## HfSnS2Te2 in Imma, +2.4% biaxial strain in the (001) plane
DFT-r2SCAN results
average DOS within approximately ±0.4 eV of the Fermi level: 0.262 states/eV per atom
ΔE vs. the undeformed cell: 4.531 meV per atom
mean in-plane stress σ∥ (positive = tensile): 1.077 GPa

## CuSnPAs in No. 24
HSE12s results
computed band gap: 0.00 eV

## Ba2HgMoO6 in Fm-3m
DFT-HSE06 results
calculated density: 7.403 g/cm3
mean nearest-neighbour (NN) spacing: 2.159 Å
a-axis length: 8.428 Å
⟨d⟩ from the Hg site to its 6 NNs: 2.313 Å

## La3In2Ga in No. 164, +0.8% biaxial strain parallel to (11-20)
MACE-MPA-0 (machine-learned potential) results
ΔE vs. the undeformed cell: 0.968 meV per atom
mean in-plane stress σ∥ (positive = tensile): 0.639 GPa